First-principles data

Au on the Mg site in cubic ordered Mg0.125Zn0.875Se (space group F-43m) (chemically ordered alloy) was studied in DD-RSH-CAM (remark: this method missed its lab check on levels), where its emission FWHM at 300 K for electron capture in charge state 0 equals 0.27 eV. Within DD-RSH-CAM, Ir on Ga's site in GaAl7N8 (space group Cm) (an ordered alloy) is found to have an emission FWHM at 300 K for electron capture in charge state +1 of 0.63 eV. Within hybrid DFT (HSE06), Pd on the Al site in tetragonal ordered AlSb0.5As0.5 (space group P-4m2) (chemically ordered alloy) is found to have a luminescence band width at 300 K for capture of a hole by the defect with charge -1 of 0.25 eV. Within DD-RSH-CAM, Nb on the Al site in cubic ordered Ga0.25Al0.75P (space group P-43m) (chemically ordered alloy) is found to have an emission FWHM at 300 K for electron capture in charge state +1 of 0.25 eV.